Calculated properties

formula & symmetry & case & functional & remark & result \\
\hline
VSnPtSe6 & P3m1 & - & LDA & - & density of states within about 0.2 eV of the Fermi level 0.381 states/eV per atom; spin polarisation near the Fermi level 70.05 %; largest spin moment on one atom 1.314 μB \\
fcc Sn & - & - & PBEsol & - & density of states within about 0.2 eV of the Fermi level 0.528 states/eV per atom; mean Fermi velocity 15.11 10⁵ m/s \\
cubic NiVSi & F-43m, No. 216 & - & PBE & - & density of states within about 0.2 eV of the Fermi level 1.335 states/eV per atom; mean Fermi velocity 1.344 10⁵ m/s; spin polarisation near the Fermi level 83.38 %; largest spin moment on one atom 0.783 μB \\
tetragonal BiZn$_3$ & I4/mmm, No. 139 & on the lattice of Zn3Sn & r²SCAN & - & density of states within about 0.2 eV of the Fermi level 0.273 states/eV per atom; mean Fermi velocity 14.62 10⁵ m/s \\
shandite-type Sn$_2$Ni$_3$S$_2$ & R-3m, No. 166 & at 10 GPa & PBEsol & - & density of states within about 0.2 eV of the Fermi level 0.463 states/eV per atom \\
CoH & Fm-3m & - & PBEsol & - & density of states within about 0.2 eV of the Fermi level 0.601 states/eV per atom; mean Fermi velocity 3.673 10⁵ m/s; spin polarisation near the Fermi level -56.35 %; shear modulus (Hill average) 129.9 GPa; Young's modulus (Hill average) 329.7 GPa; elastic constant C11 407.5 GPa \\
monoclinic Hg$_2$P$_3$ & C2/m, No. 12 & - & PBE & - & density of states within about 0.2 eV of the Fermi level 0.159 states/eV per atom \\
trigonal MoZrHf$_2$N$_4$ & P3m1, No. 156 & at 5 GPa & PBE & - & density of states within about 0.2 eV of the Fermi level 0.398 states/eV per atom \\
orthorhombic SnSiGe$_2$ & Fmm2, No. 42 & +3% biaxial strain in the (001) plane & LAK & - & density of states within about 0.2 eV of the Fermi level 0.034 states/eV per atom \\
CsCl-type AgLa & - & - & PBE+D3 & - & density of states within about 0.2 eV of the Fermi level 1.100 states/eV per atom; mean Fermi velocity 4.454 10⁵ m/s \\
tetragonal PbMg & P4/mmm, No. 123 & +2.4% biaxial strain in the (001) plane & LDA & - & density of states within about 0.2 eV of the Fermi level 0.424 states/eV per atom; mean Fermi velocity 13.00 10⁵ m/s; mean in-plane stress, positive in tension -0.253 GPa \\
monoclinic MoTiS$_3$ & P2$_1$/m, No. 11 & -2.25% biaxial strain in the (001) plane, other dimensions held & WC & - & density of states within about 0.2 eV of the Fermi level 0.339 states/eV per atom \\
monoclinic In$_5$N$_2$P$_3$ & Cm, No. 8 & -2% biaxial strain in the (11-20) plane & PBEsol & - & density of states within about 0.2 eV of the Fermi level 0.081 states/eV per atom; energy relative to the unstrained cell 7.781 meV/atom; mean in-plane stress, positive in tension -3.022 GPa \\
orthorhombic BP & Fmm2, No. 42 & - & LDA & - & density of states within about 0.2 eV of the Fermi level 0.041 states/eV per atom \\
hexagonal PbNbS$_2$ & P6$_3$/mmc, No. 194 & - & PBE+SOC & doubtful & density of states within about 0.2 eV of the Fermi level 0.355 states/eV per atom \\
Ni5AgSn2 & Amm2 & - & PBEsol & - & density of states within about 0.2 eV of the Fermi level 0.618 states/eV per atom \\